Calculated properties

When the jump of one solute Ir atom into a neighboring Al vacancy in Al (Fm-3m) (2.83 Å jump with fractional vector 0, 0.5, 0.5) is calculated with LAK + a wind-force scattering model (remark: the same calculation in r2SCAN missed its lab check), the electromigration wind-force coefficient K, Z*_wind × ρ, with j parallel to the jump vector (negative = force in the direction of electron flow) is -655 μΩ·cm. We ran LAK + a wind-force scattering model on the Hf solute–vacancy exchange jump into a neighboring Ag site of cubic elemental silver (Ag) (Fm-3m, #225) (2.9 Å jump with fractional vector 0, 0.5, 0.5) (remark: the same calculation in r2SCAN missed its lab check) and found that its electromigration wind-force coefficient K, Z*_wind × ρ, with j parallel to the jump vector (negative = force in the direction of electron flow) is -589 μΩ·cm. When the Mg solute–vacancy exchange jump into a neighboring Ru site of hexagonal ruthenium metal (Ru) (P6₃/mmc, #194) (2.64 Å jump with fractional vector 0.33, 0.67, 0.5) is calculated with r2SCAN + a wind-force scattering model (remark: this method missed its lab check; its sign is often wrong in transition metals), the electromigration wind-force coefficient K, Z*_wind × ρ, with j parallel to the jump vector (negative = force in the direction of electron flow) is 42 μΩ·cm, the wind effective valence multiplied by resistivity, K, for current flow parallel to c (negative sign for a wind force along the electron flow) is 48 μΩ·cm and the electromigration wind-force coefficient K, Z*_wind·ρ, current ⊥ c (negative when the force is along the electron flow) is 31 μΩ·cm. When the jump of one matrix osmium atom into an adjacent vacant osmium site in tetragonal Al₃Os₂ (I4/mmm, #139) (3.03 Å jump with fractional vector 0, 0, 0.21) is calculated with r2SCAN + a wind-force scattering model (remark: this method missed its lab check; its sign is often wrong in transition metals), the electromigration wind-force coefficient K, Z*_wind × ρ, with j parallel to the jump vector (negative = force in the direction of electron flow) is -235 μΩ·cm. We ran LAK + a wind-force scattering model on the jump of one host Pt atom into a neighboring Pt vacancy in PtSi (Pnma) (2.9 Å jump with fractional vector 0.01, -0.5, -0.38) (remark: the same calculation in r2SCAN missed its lab check; the crystal distorts easily, so it may depend on the cell; its sign is often wrong in transition metals) and found that its electromigration wind-force coefficient K, Z*_wind × ρ, with j parallel to the jump vector (negative = force in the direction of electron flow) is -272 μΩ·cm. When the jump of one host Rh atom into a neighboring Rh vacancy in RhSi (Pnma) (2.84 Å jump with fractional vector -0.5, 0, -0.1) is calculated with r2SCAN + a wind-force scattering model (remark: this method missed its lab check; may be far off, as the crystal has few carriers; the calculated sign isn't robust; its sign is often wrong in transition metals), the electromigration wind-force coefficient K, Z*_wind × ρ, with j parallel to the jump vector (negative = force in the direction of electron flow) is -13 μΩ·cm and the electron-wind coefficient K = Z*_wind ρ for current along a (negative for a push along the electron flow) is -90 μΩ·cm. We ran LAK + a wind-force scattering model on the Pt solute–vacancy exchange jump into a neighboring Rh site of cubic rhodium metal (Rh) (Fm-3m, #225) (2.69 Å jump with fractional vector 0, 0.5, 0.5) (remark: the same calculation in r2SCAN missed its lab check; the calculated sign isn't robust; its sign is often wrong in transition metals) and found that its electromigration wind-force coefficient K, Z*_wind × ρ, with j parallel to the jump vector (negative = force in the direction of electron flow) is -22 μΩ·cm. We ran r2SCAN + a wind-force scattering model on the jump of one solute Cr atom into a neighboring Ir vacancy in Ir (Fm-3m) (2.72 Å jump with fractional vector 0, 0.5, 0.5) (remark: this method missed its lab check; the calculated sign isn't robust; its sign is often wrong in transition metals) and found that its electromigration wind-force coefficient K, Z*_wind × ρ, with j parallel to the jump vector (negative = force in the direction of electron flow) is 16 μΩ·cm. We ran LAK + a wind-force scattering model on the Ta solute–vacancy exchange jump into a neighboring W site of cubic tungsten (W) (Im-3m, #229) (2.74 Å jump with fractional vector 0.5, 0.5, 0.5) (remark: the same calculation in r2SCAN missed its lab check; its sign is often wrong in transition metals) and found that its electromigration wind-force coefficient K, Z*_wind × ρ, with j parallel to the jump vector (negative = force in the direction of electron flow) is 42 μΩ·cm. We ran RPBE + a wind-force scattering model on the jump of one matrix lutetium atom into an adjacent vacant lutetium site in cubic LuAl₂ (Fd-3m, #227) (3.34 Å jump with fractional vector 0.25, 0.25, 0.25) (remark: the same calculation in r2SCAN missed its lab check; its sign is often wrong in transition metals) and found that its electromigration wind-force coefficient K, Z*_wind × ρ, with j parallel to the jump vector (negative = force in the direction of electron flow) is -284 μΩ·cm. When the jump of one matrix aluminum atom into an adjacent vacant aluminum site in orthorhombic ReAl₆ (Cmcm, #63) (2.69 Å jump with fractional vector 0, 0, 0.3, from the 8f Al site to an equivalent one) is calculated with RPBE + a wind-force scattering model (remark: the same calculation in r2SCAN missed its lab check; the calculated sign isn't robust; its sign is often wrong in transition metals), the electromigration wind-force coefficient K, Z*_wind × ρ, with j parallel to the jump vector (negative = force in the direction of electron flow) is 16 μΩ·cm. We ran RPBE + a wind-force scattering model on the jump of one solute Ir atom into a neighboring Cu vacancy in Cu (Fm-3m) (2.53 Å jump with fractional vector 0, 0.5, 0.5) (remark: the same calculation in r2SCAN missed its lab check) and found that its electromigration wind-force coefficient K, Z*_wind × ρ, with j parallel to the jump vector (negative = force in the direction of electron flow) is -503 μΩ·cm.